| formula | space group | system | functional | remark | result |
|---|---|---|---|---|---|
| ordered Hf₀.₅Zr₀.₅O₂ | Pc | defect pair of a Ta-for-Hf substitution and an O-site vacancy, ordered phase of the alloy, minimum-energy defect configuration at each q | r²SCAN | not checked against measurements | defect relaxation volume for q = 0 -3.8 Å³ |
| hexagonal GaN | - | defect pair of a Li-for-Ga substitution and a Mg-for-Ga substitution, lowest-energy structure taken separately for each charge | DD-r2SCAN | the pair may not be bound; not checked against measurements | relaxation volume for q = -3, E_F at the VBM 6.0 Å³; ΔV_rel (q = -3, E_F = E_C) -12.1 Å³; rate of change of the formation energy with equibiaxial tensile strain in (001), charge -3, Fermi level at the top of the valence band -72 meV/%; strain sensitivity of the defect formation energy under [100] uniaxial tensile stress, signed minimum over orientations (q = -3, Fermi level at VBM) -26 meV/%; max. dE_f/dε over orientations (uniaxial stress ∥ [100], tensile ε > 0, q = -3, E_F = E_VBM) -21 meV/% |